We ran HSE06 hybrid DFT on SmTaO4 (P2/c) and found that its calculated gap between filled and empty levels is 4.431 eV and its largest spin moment on one atom is 4.894 μB.
We ran AM05 on a neutral Se self-interstitial in orthorhombic Pb3SnSSe3 (Amm2, #38) (32-atom simulation cell) (remark: doubtful: the cells may differ in a second way, such as a distortion that only some of them made, so their differences needn't come from the stated change) and found that its calculated gap between filled and empty levels is 0.016 eV.